Simulation summary

TaFePd14 [P4/mmm], neutral Fe-on-Pd antisite (site 4 of 5), 32-atom cell
functional: HSE06 hybrid DFT
DOS near E$_{F}$ (about ±0.4 eV): 0.475 states/eV per atom
spin polarization near the Fermi level: -16.47 %
net magnetic moment of the simulation cell (spin only): 12.55 μ_B
maximum atom-resolved spin moment: 3.817 μ_B